Computed values

- hydroxylated wurtzite ZnO(0001), with 5.6 bridging OH per nm², ordered monolayer of the silanetriol C8H20O3Si (O-H* + R-Si(OH)3 → O-Si(OH)2R* + H2O, R = octyl), 3.7 molecules per nm², 2 per cell: BEEF-vdW on rev-vdW-DF2 geometries (remark: not checked against measurements; the polar slab has an unscreened field; the silanes aren't cross-linked; protons moved, so the layer isn't quite the equation's product; includes a rearrangement of the surface) per-molecule reaction energy ΔEr (from the uncoated surface and gaseous reactant, ΔEr < 0 favorable) -1.71 eV
- N vacancy in the near-interface region of SiO2 on polar-face GaN, depth 3.9 Å in the GaN, Ga-polar (0001) face against SiO2, interface 1: TASK (remark: one site in one model; shallow levels aren't counted) stable charge state q at EF = EV (GaN) 3 e, equilibrium charge state with EF at the conduction band edge of GaN -1 e
- (0001) face of beta-Si3N4 carrying 6.0 OH and 6.0 NH groups per square nanometer, etch step (*N)2(*NH)Si(OH) + HF(g) + HF(g) → (*N)(*NH)SiF(OH) + *NH + HF(g) (HF breaking the Si-N back bond (to *N), with a second HF as the proton's relay), 1.50 nm² supercell: HSE06-D3(BJ)//r²SCAN+rVV10 with a CCSD(T) cluster correction (remark: r2SCAN+rVV10 missed its lab check on barriers; a higher saddle may lie on the way; the saddle may be that of another motion; the surface is metastable, as it has a lower form) activation energy Ea with respect to the adsorbed reactant state 1.34 eV, transition-state energy relative to the separated reactants 0.37 eV, ΔE‡_rev (adsorbed products → TS) 0.80 eV
- C on O's site with added H near the interface of amorphous SiO2 on β-Ga2O3(-201), 3.2 Å into the β-Ga2O3 from interface 1: TASK (remark: one site in one model; a metastable level in HSE06; the passivant doesn't stay bonded at the defect; includes a wider rearrangement of the stack; an unsure charge correction; its depth differs with its charge; the same calculation in HSE06 missed its lab check) thermodynamic transition level ε(+7/+5) relative to the β-Ga2O3 VBM 2.79 eV, thermodynamic transition level ε(+5/+4) relative to the β-Ga2O3 VBM 3.63 eV
- β-Ga2O3 in C2/m, Fe on Ga's site next to Ge on Ga's site, charge 0, spin 2, on the Ga site with 4 O at a mean 1.84 Å and the Ga site with 6 O at a mean 2.00 Å, about C1 symmetry, nucleus: O with 2 Ga at 1.81 Å and 1 Fe at 2.00 Å, 2.0 Å from the atom with the most spin: r²SCAN on HSE06 geometries (remark: in a test radical the isotropic part was over 25% off the all-electron value) ¹⁷O hyperfine coupling (Axx + Ayy + Azz)/3 -16.5 MHz, anisotropic ¹⁷O hyperfine coupling constant b (A∥ = a + 2b) -1.26 MHz
- reactant-complex minimum on the gas-phase potential energy surface for the oxidative addition Pt(CH3)2 + PH3 → PtH(CH3)2(PH2), spin-zero state: r²SCAN-D4//ωB97X-D3(BJ) (remark: not checked against measurements; strong spin-orbit coupling is left out) relative enthalpy at 298 K (vs. separated reactants) -125.0 kJ mol⁻¹
- monoclinic ZrO2 in P21/c, Nb on Zr's site, charge -1, spin 1, about C1 symmetry, nucleus: Zr with 7 O at 2.07 to 2.26 Å, 3.43 Å from the atom with the most spin: hybrid DFT (HSE06) (remark: hardly checked against measurements for such a metal; the isotropic part lacks core polarization) anisotropic component (A∥ − A_iso)/2 of the ⁹¹Zr hyperfine tensor 0.21 MHz
- gaseous GaF2(OH), name: difluoro(hydroxo)gallium: binary-encounter-Bethe (BEB) theory on G0W0 levels//ωB97X-D3(BJ) (remark: not checked against measurements) total ionization cross section at an incident electron energy of 15 eV 0.148 Å², total ionization cross section at an incident electron energy of 20 eV 1.28 Å², total ionization cross section at an incident electron energy of 30 eV 3.30 Å², total ionization cross section at an incident electron energy of 50 eV 5.58 Å², total ionization cross section at an incident electron energy of 70 eV 6.55 Å², total ionization cross section at an incident electron energy of 100 eV 6.99 Å²
- AuAl2 in Fm-3m, Li migration by the vacancy mechanism, on Al's site, paired with a vacancy of Al: DFT (r2SCAN) Bader charge on Li at the saddle point 0.86 e, magnetic moment of Li at the transition state 0 μB, defect relaxation volume in the saddle-point configuration 1.8 Å³, shortest Li-Au interatomic distance at the saddle point 2.62 Å, shortest Li-Al interatomic distance at the saddle point 2.92 Å
- dinickel silicide in Pnma, Ta in solid solution, chemical potentials bounded by the elemental phases or spontaneous vacancy formation, competing compounds not considered: optB86b-vdW on r²SCAN geometries (remark: the same calculation in r2SCAN missed its lab check) equilibrium Ea for Ni-vacancy-assisted diffusion from the ground-state site, Ni-rich 3.76 eV, activation energy for Ni-vacancy-mediated diffusion at equilibrium under Si-rich conditions, referenced to the most stable site 1.80 eV
- the reaction SiH2I2* → SiHI2* + H* on Ni/Si-terminated NiSi(111) precovered with 1.9 (EtCp) per nm², 1.54 nm² cell: harmonic transition-state theory on RPBE//rev-vdW-DF2 (remark: the saddle has no imaginary mode on a rigid slab) log10 of the reverse rate coefficient in s⁻¹ per surface site at 300 °C, for unit coverages of the reacting species 1.1, log10(sr) at 300 °C, with sr the reactive sticking coefficient without blocking by the layer -8.0
- zinc-blende InP in F-43m, Mg on In's site next to P on In's site, charge 0, C1 symmetry, local vibrational mode: the 9th highest of 12 found about its light atoms, in a phonon gap: DFT (r2SCAN) (remark: its lab check passed, but had no case like this; further local modes may be missing) harmonic wavenumber 207 1/cm, harmonic frequency with ²⁶Mg replacing ²⁴Mg at the defect's Mg site 205 1/cm